Calculated properties

[r²SCAN+rVV10] ordered In0.75Al0.25As [P-43m], point defect Be_{In}, ordered phase of the alloy: beryllium Bader net charge at a total defect charge of -1 = 1.58 e
[r²SCAN] ordered In0.5Al0.5P [P-4m2], point defect Be_{Al}: beryllium Bader net charge at a total defect charge of 0 = 1.61 e, beryllium Bader net charge at a total defect charge of -1 = 1.62 e